crystal  space group  method  remark  magnetic moment [μB/atom]
MgRu$_2$Sn  Fm-3m  r²SCAN  the magnetic order is undecided  0.14
KLaMgMoO$_6$  P2$_1$/m  r²SCAN  -  0.00
NaCo5O8  R-3m  GGA-PBE  -  0.00
PbU$_2$O$_4$Cl$_4$  P2/m  r²SCAN+rVV10  -  0.00
sodium tetrahydroaluminate  C2  GGA-PBE  -  0.00
YCoAl  Cmcm  GGA-PBE  -  0.00
Sc2Al2CO4  R3m  r²SCAN+rVV10  -  0.00
ordered K$_{0.5}$Li$_{0.5}$SbO$_3$  P-31m  HSE  -  0.00